AlN in F-43m, Ge on Al's site at the intrinsic stacking fault on (111), charge +1
functional: r2SCAN (VASP)
remark: not checked against measurements; uncertain by about 0.02 eV from the potential step across the fault
dopant segregation energy at the site closest to the fault plane, taken from the side of the polar fault with the lower dopant energy, negative values meaning segregation is favored: 0.308 eV
minimum segregation energy over sites near the planar fault, for the side of the polar fault on which the defect has the lower energy, negative if bound to the fault: 0.088 eV

Rh in Fm-3m, Sn on Rh's site
functional: PBEsol
remark: this method missed its lab check
relaxation volume: 5.4 Å^3
dE_f/dε for biaxial strain in the (111) plane, tension positive: -146 meV/%
∂E$_{form}$/∂ε for [100] uniaxial loading with free lateral relaxation, tensile strain positive: -39 meV/%

amorphous mixed oxide of indium, gallium and zinc in the atomic proportions 3:1:2, In atom (neighbours O at 2.16, 2.18, 2.20, 2.20, 2.22 and 2.30 Å; nearest metal In at 3.18 Å; 5.02 Å from the defect) at an O vacancy holding one H (charge 0; as H on metal; the missing O was bonded to 3 In and 1 Ga; nearest metals Zn at 1.7 Å, Ga at 1.8 Å, In at 2.5 Å, Zn at 2.9 Å and Zn at 3.5 Å)
functional: HSE06 on r2SCAN geometries
remark: not checked against measurements; a learned potential made the glass; this method's Ga and In couplings were 30 to 70% too small in two measured radicals; the isotropic part lacks core polarization; this form is never the stable one in HSE06
A$_{iso}$(¹¹⁵In): 161 MHz
A$_{min}$(¹¹⁵In) (hyperfine principal value of smallest magnitude): 156 MHz
middle eigenvalue of the In-115 hyperfine matrix (ordered by magnitude): 156 MHz
¹¹⁵In HFCC (largest-magnitude principal component): 171 MHz

rock salt Al0.67Sc0.33N with B on 8.33% of the cation sites, stress-free, one quasi-random Al28Sc16B4N48 cell
functional: LDA
remark: not checked against measurements
unit-cell edge length a: 4.189 Å

Zn in place of one Pd atom in the top plane of the Pd(100) surface
functional: rev-vdW-DF2
remark: this method missed its lab check on pure metals
E$_f$(Zn_Pd) with respect to solid Zn and Pd: -1.42 eV
segregation energy E$_{seg}$ with respect to the same type of site at a depth of 3.9 Å (negative if this site is favoured): 0.05 eV

amorphous In-Ga-Zn oxide (In:Ga:Zn = 2:1:1), O atom (bonded to 2 In and 1 Ga; 2.50 Å from the defect) at an O vacancy holding one H (charge +1; as H on metal; the missing O was bonded to 1 In and 2 Ga; nearest metals Ga at 1.8 Å, In at 2.0 Å, Ga at 2.7 Å, Zn at 3.2 Å and In at 3.3 Å)
functional: r²SCAN
remark: not checked against measurements; a learned potential made the glass; without the cell's charged background, about 0.2 eV higher per unit of positive charge; with the core hole its sign may differ
O 1s XPS binding energy shift (initial-state approximation) referenced to the mean of all O sites in the defect-free film: -0.23 eV
O 1s binding energy shift in the initial-state approximation, relative to the same atom without the defect: -0.14 eV

N segregant at the coincidence interface between Cu(111) and β-Si$_3$N$_4$(0001), one solute atom per 0.50 nm², matched at 9:1 surface cells, rotated by 0°, Si3N4 strained by -0.3% and -0.3%
functional: PBEsol
remark: not checked against measurements; an idealized interface, with no sites tried inside the Si3N4
energy change on moving the solute from an interstitial site in bulk Cu to the most stable segregation site: -1.73 eV

4-formula-unit perovskite SrTiO$_3$ cell containing 2 Ga in place of Ti and 1 vacant O site, lowest arrangement found, stress-free, space group Amm2, pseudocubic axes a ≤ b ≤ c, single domain at 0 K and fixed strain
functional: PBEsol
remark: the same calculation in r2SCAN+rVV10 missed its lab check; the cell is polar, so this may be a frozen ferroelectric's response; omits the quantum motion that keeps real SrTiO3 non-polar
avg. static dielectric constant κ: 64.8
static k-value in the a direction: 51.9
b-axis static dielectric constant: 114
static permittivity ε$_c$: 28.3

gas-phase dissociation Mo(O)EtCl → Mo(O)Et + Cl
functional: PBE0-D3(BJ)//ωB97X-D3(BJ)
remark: not checked against measurements; a ground state's spin is unsure
bond dissociation energy (BDE) at 0 K: 4.52 eV

an isolated pair of neutral P and S atoms, lowest electronic state found, spin-unrestricted
functional: scalar-relativistic CCSD(T)
remark: unlike r2SCAN's
N$_α$ − N$_β$ at R = 0.5 Å: 1

Y-doped wurtzite AlN with Y on 8.33% of cation sites, (0001) film at +3% biaxial strain, one quasi-random Al44Y4N48 cell, single domain
functional: LDA
remark: not checked against measurements
piezoelectric coefficient e$_{33}$: 2.56 C/m²
piezoelectric coefficient e$_{31}$: -0.57 C/m²
piezoelectric coefficient e$_{15}$: -0.17 C/m²
e$_{31}$,eff of a substrate-clamped thin film: -1.80 C/m²

bulk solid Hf(BH$_4$)$_4$, molecular crystal, space group P-43m, 1 formula unit per primitive cell, hypothetical packing copied from the Zr analogue
functional: rev-vdW-DF2
remark: this method missed its lab check on differences between like compounds; the crystal has an imaginary mode; this functional's sublimation energies depend on the pseudopotentials
ΔE$_{sub}$ (static, no vibrations): 65.5 kJ mol⁻¹
ΔH$_{sub}$(298 K): 61.3 kJ mol⁻¹
static sublimation energy without molecular relaxation: 67.6 kJ mol⁻¹
conformational energy change from the in-crystal to the relaxed gas-phase geometry: -2.1 kJ mol⁻¹

surface decomposition of CHOH* to COH* + H* on the Al termination of Al$_3$Ti(110)
functional: rev-vdW-DF2
stretched C-H bond length in the TS geometry (bond breaking): 1.55 Å
TS imaginary mode frequency with a frozen slab (absolute value): 749 1/cm
total net Bader charge of the adsorbed species in the TS geometry: -1.94 e
zero-point energy correction to the forward activation energy: -0.14 eV

vacancy-compensated Sm-doped Hf$_{0.5}$Zr$_{0.5}$O$_2$ (monoclinic, P21/c) with 6.25% Sm on cation sites and 1.56% vacancies on O sites, stress-free, one quasi-random Hf15Zr15Sm2O63 cell
functional: PBEsol
remark: not checked against measurements
shortest axis of the pseudocubic unit cell: 5.157 Å
intermediate pseudocubic lattice parameter: 5.205 Å
longest pseudocubic axis: 5.320 Å

β-Si3N4(0001) with 6.0 F and 6.0 NH per nm², after adsorbing 1.3 HF per nm², 1.50 nm² cell
functional: r2SCAN+rVV10
remark: a rebuilt layer, which a real surface needn't reach
valence band maximum of the slab's upper half relative to vacuum: -6.33 eV
conduction band edge of the slab's upper half on the absolute (vacuum) scale: -1.04 eV

HF attack on SiH$_3$–OSiH$_3$ (molecular model of hydridosilsesquioxane) in water with cleavage of the Si–O bond, 3 further explicit waters, etchant at 1 mol/L, associative path
functional: r2SCAN-D4/SMD//B3LYP-D4
remark: this method missed its lab check
relative Gibbs energy of the pre-reactive complex (25 °C, separated reactants as zero): 30.1 kJ mol⁻¹
Gibbs free energy of the first intermediate (adduct) relative to the separated reactants at 25 °C: 45.7 kJ mol⁻¹
G(INT2, adduct) − G(separated reactants) at 25 °C: 26.6 kJ mol⁻¹
product-complex free energy at 25 °C, referenced to the free reactants: 20.7 kJ mol⁻¹

Al$_2$O$_3$(0001) (α phase, bare surface), ligand transfer O* + NbCl5 → O-NbCl4* + Cl*, which hands Cl to a top Al atom (originally bonded to 3 O), 1.37 nm² cell
functional: ωB97M-V//r2SCAN+rVV10
remark: not checked against measurements
E$_{ads}$ before reaction (negative = bound): -3.13 eV
energy of the product relative to the separated reactants: -3.69 eV
energy of reaction at the most stable site found, referenced to the separated reactants: -4.18 eV

gas-phase dissociative electron attachment e⁻ + MoO2(NEtMe) → MoO2 + NEtMe⁻
functional: r2SCAN-D4//ωB97X-D3(BJ)
remark: not checked against measurements
reaction threshold energy from thermochemistry at 0 K: 3.28 eV

the gas-phase reaction Al(CH3CH(CH3)O)I2 → Al(CH3)I2 + CH3CHO
functional: rev-vdW-DF2//PBE0-D3(BJ)
remark: not checked against measurements
Δ$_r$H(298 K): 152.2 kJ mol⁻¹

reaction Al(EtCp)I2* → AlI2* + (EtCp)* on Al/Co-terminated CoAl(110)
functional: r2SCAN+rVV10//rev-vdW-DF2
remark: this method puts whole depositions too far uphill; a bond is so stretched that an adsorbate may be little more than its pieces; the slab's lower magnetic state isn't used
Δ$_r$E for separately adsorbed species: 0.33 eV

gas-phase reaction InBr3(C2H4) → InBr3 + C2H4
functional: ωB97M-V//PBE0-D3(BJ)
remark: this method missed its lab check
BDE_298: 48.7 kJ mol⁻¹
Gibbs free energy of reaction at 298 K and 1 bar: 11 kJ mol⁻¹
Gibbs free energy of reaction at 500 K and 1 bar: -17 kJ mol⁻¹
Gibbs free energy of reaction at 700 K and 1 bar: -44 kJ mol⁻¹

amorphous form of Ga$_2$O$_3$, O atom (of a hydroxyl; neighbours Ga at 1.84 Å (which has 4 O), Ga at 1.94 Å (3 O); H at 1.044 Å; 1.04 Å from the defect) at interstitial H (charge -1; as a hydroxyl; nearest metals Ga at 2.5 Å, Ga at 2.6 Å, Ga at 2.6 Å, Ga at 2.7 Å and Ga at 3.0 Å)
functional: HSE06 on r2SCAN geometries
remark: such values missed their lab check; a learned potential made the glass; metals trap two of the electrons, and in HSE06 such forms are almost never as stable as charge +1
NQCC C_Q for ¹⁷O: 6.11 MHz
asymmetry parameter η of the electric field gradient tensor: 0.49

bare Si(100), with buckled dimers (p(2×2)), I atom (bonded to Si of the surface; one of 2 alike) of reacted SiI4 (split into I2Si (on Si) and 2 × I (on Si)), coverage 0.85 per nm²
functional: r2SCAN on r2SCAN+rVV10 geometries
remark: other products may be lower
Q$_{Bader}$ of I (ground state): -0.53 e
q$_{Bader}$(I) with the core hole (hole charge included): 0.07 e
number of electrons gained by the adsorbate on core-hole formation from Bader analysis, which overestimates the charge transfer: 0.29
initial-state ΔBE(I 3d5/2) range across like atoms (max − min): 0.22 eV

wurtzite GaN in P63mc, B on Ga's site next to Mg on Ga's site, charge -1, C1 symmetry, local vibrational mode: the 8th highest of 8, in a phonon gap
functional: r²SCAN
remark: its lab check passed, but had no case like this
change in harmonic wavenumber when the defect's boron-11 atom is replaced by boron-10: 4.2 1/cm